Calculated properties

r2SCAN molecular dynamics run on pristine Pt(111), one impact of a neutral 14.3 eV Xe atom, incident at 45° from the normal, on a line that passes 0.97 Å from Pt at the top and 1.34 Å from Pt at the top, slab at 0 K, depths below the host's highest atom, negative above it (remark: one trajectory, not a mean) finished: total kinetic energy of the slab atoms after 90.3 fs = 1.11 eV, total kinetic energy of the slab atoms after 94.3 fs = 1.93 eV, total kinetic energy of the slab atoms after 133.7 fs = 3.59 eV, total kinetic energy of the slab atoms after 174.4 fs = 3.16 eV, total kinetic energy of the slab atoms after 234.7 fs = 2.02 eV, total kinetic energy of the slab atoms after 275.2 fs = 2.25 eV
r2SCAN molecular dynamics run on graphite (0001), one impact of a neutral 42 eV Ar atom, incident along the normal, on a line that passes 0.08 Å from C at the top and 1.36 Å from C at the top, slab at 0 K, depths below the host's highest atom, negative above it (remark: one trajectory, not a mean) finished: total kinetic energy of the slab atoms after 172.7 fs = 17.22 eV, total kinetic energy of the slab atoms after 257.1 fs = 10.72 eV